Formula; Symmetry; Theory; net magnetic moment μ [μB per atom]
CoKSe₂; C2/c, No. 15; r²SCAN+rVV10; 0.00